DFT results

formula, space group, method, result, experiment
Sr2AuN, Cmcm, r2SCAN, highest mode slope 8.2 cm-1/GPa; highest mode Gruneisen parameter 1.03; least Gruneisen parameter of modes from 50 cm-1 -0.1; bulk modulus 52 GPa, -
chalcopyrite AgInSe2, I-42d, r2SCAN+rVV10, highest mode slope 6.1 cm-1/GPa; highest mode Gruneisen parameter 1.56; least Gruneisen parameter of modes from 50 cm-1 -1.0; bulk modulus 54 GPa, bulk modulus = 42 GPa (chalcopyrite)
Mn₃Ni₂, "P4/mmm, tetragonal", r2SCAN, highest mode slope 2.6 cm-1/GPa; highest mode Gruneisen parameter 1.22; least Gruneisen parameter of modes from 50 cm-1 1.1; bulk modulus 128 GPa, -
NaCl-type HgTe, -, r2SCAN+rVV10, highest mode slope 5.4 cm-1/GPa; highest mode Gruneisen parameter 3.60; least Gruneisen parameter of modes from 50 cm-1 3.6; bulk modulus 58 GPa, HgTe (4-coordinated): bulk modulus = 42.3 GPa
Sr₄Zn₃F₁₄, "P-62m, hexagonal", r2SCAN, highest mode slope 6.7 cm-1/GPa; highest mode Gruneisen parameter 1.06; least Gruneisen parameter of modes from 50 cm-1 -0.9; bulk modulus 78 GPa, -
CuSe₂O₅, "C2/c, monoclinic", r2SCAN+rVV10, highest mode slope 1.9 cm-1/GPa; highest mode Gruneisen parameter 0.06; least Gruneisen parameter of modes from 50 cm-1 -0.7; bulk modulus 30 GPa, -
TlErS₂, "R-3m, rhombohedral", r2SCAN+rVV10, highest mode slope 4.8 cm-1/GPa; highest mode Gruneisen parameter 0.94; least Gruneisen parameter of modes from 50 cm-1 0.94; bulk modulus 55 GPa, -
metacinnabar (HgS), -, r2SCAN+rVV10, highest mode slope 7.2 cm-1/GPa; highest mode Gruneisen parameter 2.70; least Gruneisen parameter of modes from 50 cm-1 2.7; bulk modulus 62 GPa, HgS (phase not stated): bulk modulus = 68.6 GPa
WMn₂B₄, "Immm, orthorhombic", r2SCAN, highest mode slope 3.7 cm-1/GPa; highest mode Gruneisen parameter 1.24; bulk modulus 271 GPa, -
La3Ir, Pnma, r2SCAN, highest mode slope 2.5 cm-1/GPa; highest mode Gruneisen parameter 0.70; least Gruneisen parameter of modes from 50 cm-1 -0.3; bulk modulus 37 GPa, -
Ta₅W₃, "P4/mmm, tetragonal", r2SCAN, highest mode slope 1.5 cm-1/GPa; highest mode Gruneisen parameter 1.83; least Gruneisen parameter of modes from 50 cm-1 1.45; bulk modulus 238 GPa, -
spinel Y₂ZnSe₄, -, r2SCAN+rVV10, highest mode slope 5.5 cm-1/GPa; highest mode Gruneisen parameter 1.44; least Gruneisen parameter of modes from 50 cm-1 -1.6; bulk modulus 63 GPa, -